Calculated properties

hexagonal MnFeAs (manganese iron arsenide) (P$\bar{6}$2m)
functional: r2SCAN meta-GGA
remark: doubtful
DOS near E$_F$ (about ±0.2 eV): 0.375 states/eV per atom
spin polarisation near the Fermi level: 37.82 %